r²SCAN+rVV10 predicts that MoOCl₄ on Si(100)(2×1) with a single OH and a single H on each dimer, the OH groups aligned on one side of the row (coverage 0.85 per nm², intact) (remark: not checked against measurements; the gap nearly closes, so it's sensitive to the cell and method; at best metastable, as a reacted form is lower in r2SCAN+rVV10) has an adsorption energy E_ads (negative = exothermic) of -1.33 eV.
rev-vdW-DF2 predicts that the MoCl₃ adsorbate on the mixed molybdenum/nitrogen termination of beta-Mo₂N(001) (remark: this method missed its lab check; some starts fell apart, so it may be short-lived) has an E_ads (negative if bound) of -5.31 eV and an E_f [reference phases: Mo(s), HCl(g), H₂(g)] of -4.22 eV.